Computed values

[HSE06 + SOC] ruthenium(III) bromide [Pmmn]: undoped thermopower S at 600 K with relaxation time inversely proportional to the DOS = -884 μV/K, undoped thermopower S at 900 K with relaxation time inversely proportional to the DOS = -608 μV/K
[HSE06 + SOC] Y4SnTe4 [C2/m]: undoped thermopower S at room temperature with relaxation time inversely proportional to the DOS = -1 μV/K, undoped thermopower S at 600 K with relaxation time inversely proportional to the DOS = -1 μV/K, undoped thermopower S at 900 K with relaxation time inversely proportional to the DOS = -8 μV/K
[r²SCAN + SOC] Ag2GaBSe4 [I-4]: undoped thermopower S at 900 K with relaxation time inversely proportional to the DOS = -677 μV/K
[HSE06 + SOC] In7GeIrO8 [F-43m]: undoped thermopower S at 900 K with relaxation time inversely proportional to the DOS = -619 μV/K
[HSE06 + SOC] CuInTeS [I212121]: undoped thermopower S at 600 K with relaxation time inversely proportional to the DOS = -585 μV/K, undoped thermopower S at 900 K with relaxation time inversely proportional to the DOS = -401 μV/K
[r²SCAN + SOC] ZnInAsTe [R3m] (remark: The undoped crystal's own electrons and holes change the coefficient by 10 μV/K or more up to 10¹⁸ per cm³ at 600 K and up to 10¹⁹ at 900 K, and the second set's often at heavier doping and lower temperature too. Those values hang on the gap, and on giving electrons and holes the same relaxation time. r2SCAN usually makes a gap too narrow. HSE06 gives these bands a gap of 0.81 eV): undoped thermopower S at room temperature with relaxation time inversely proportional to the DOS = -818 μV/K, undoped thermopower S at 600 K with relaxation time inversely proportional to the DOS = -396 μV/K, undoped thermopower S at 900 K with relaxation time inversely proportional to the DOS = -258 μV/K
[r²SCAN + SOC] AlPSe4 [P-42c]: undoped thermopower S at 900 K with relaxation time inversely proportional to the DOS = -599 μV/K
[HSE06 + SOC] Ag2GeSiTe4 [Fmm2]: undoped thermopower S at room temperature with relaxation time inversely proportional to the DOS = -481 μV/K, undoped thermopower S at 600 K with relaxation time inversely proportional to the DOS = -291 μV/K, undoped thermopower S at 900 K with relaxation time inversely proportional to the DOS = -224 μV/K